crystal; space group; method; shear modulus [GPa]; elastic modulus (E) [GPa]
CaBa2P2; P2_1/c; r²SCAN+rVV10; 15; 39
OsPd15Se32; P-1; r2SCAN; 29; 75
Hf2CSe; P63/mmc; r²SCAN+rVV10; 124; 300
In2Te2S; R3m; r²SCAN+rVV10; 11; 29
ZrCaP2; I4_1/amd; r2SCAN; 60; 147
AlCa3N3; P6_3/m; r2SCAN; 54; 133
TaCu2AgSe4; P-42m; r2SCAN; 18; 45
rhombohedral neodymium aluminum oxide; -; r2SCAN; 128; 318
Ga2Pd5Tb; I4/mmm; r2SCAN; 58; 154
Ti2Cr2C3; R-3m; PBEsol; 122; 310
InPdSb; F-43m; r2SCAN; 24; 65
Sc6TeSe5; P-6m2; r2SCAN; 45; 114
SnBeCu2S4; I-42m; r2SCAN; 37; 97
Zr2Ru3Si4; C2/c; r2SCAN; 110; 281
PdCaF6; R-3; r²SCAN+rVV10; 16; 42
SnLi2TeO6; Pnn2; r2SCAN; 64; 162